{"formula": "Pt2AuCu5", "sg": "I4/mmm, No. 139", "xc": "r2SCAN-L", "remark": "doubtful: it includes the strain energy of another functional's geometry", "formation energy [eV/atom]": -0.10}